crystal; space group; system; theory; result
SiAsH; P21/m; -; a calculation of effective masses (r2SCAN on HSE06+D3's structure, without spin-orbit coupling); "hole mass in the lightest direction 0.20 mₑ; hole mass in the heaviest direction 11.49 mₑ; holes' distance to the next band at their edge 0.72 eV; electrons' least distance to the next band, among the states near their edge 0.21 eV; holes' least distance to the next band, among the states near their edge 0.58 eV"
PrPd₂Si₂; I4/mmm, tetragonal; -; r2SCAN; formation energy -0.96 eV per atom
PrAu₂Si₂; I4/mmm, tetragonal; -; r2SCAN; formation energy -0.66 eV per atom
Bi2SiO5; Cmc21; -; r2SCAN, averaged at 300 K; mean hole mass 1.58 mₑ
RbNi2Si2; I4/mmm; -; PBEsol; "density 4.28 g/cm³; states at Fermi level 0.52 per eV per atom"
RbLiCrO4; P31c; -; r2SCAN+rVV10; "density 3.10 g/cm³; energy above competing phases -5 meV/atom; cohesive energy 4.69 eV/atom"
Cs₂AgGaCl₆; Fm3̄m, cubic; -; r2SCAN+rVV10; theoretical band gap 1.44 eV
Cs₂BiCl₃F₂; Cmcm, orthorhombic; -; HSE06; theoretical least direct gap 5.16 eV
IrPd3Pt4P; Cmcm; -; PBEsol; volume 14.5 Å³ per atom
CsSb(PO4)2; R-3; -; HSE06; theoretical least direct gap 5.39 eV
CsAgHfS3; Cmcm; -; r2SCAN+rVV10; formation energy -1.36 eV per atom
LaCuP; P6̄m2, hexagonal; -; r2SCAN+rVV10; formation energy -1.12 eV per atom
niobium monoxide (NbO); Pm3̄m, cubic; -; r2SCAN; resistivity at 300 K of a square wire 8 nm wide in r2SCAN 35.1 μΩ cm
RbTl4Br5; P4/mmm; -; r2SCAN+rVV10, averaged at 300 K; mean hole mass 1.03 mₑ
NbBeGa2; I4/mmm; -; r2SCAN; formation energy -0.21 eV per atom
Pb₂Pt₃O₈; R3̄m, rhombohedral; temperature: 300; Boltzmann equation in PET-MAD, on a structure that the potential relaxed and DFT didn't; "share of the lattice thermal conductivity that is tunnelling between modes at 300 K by the Boltzmann equation in a learned potential 4 %; share of the heat-carrying phonons' scattering that is by four-phonon collisions at 300 K by the Boltzmann equation in a learned potential 5 %; free path beyond which half of the heat is carried at 300 K by the Boltzmann equation in a learned potential 19.4 nm"